Computed values

Within PBE, VOF in P-6m2 is found to have a bulk modulus B0 of 143 GPa.